DFT results

- NaCd4Sb3 (R-3m): r2SCAN meta-GGA mass density 5.98 g/cm³, E<sub>hull</sub> (compound itself excluded from the hull) -3 meV per atom, crystal binding energy relative to isolated atoms 1.85 eV atom⁻¹, density of states at the Fermi energy 0.04 per eV per atom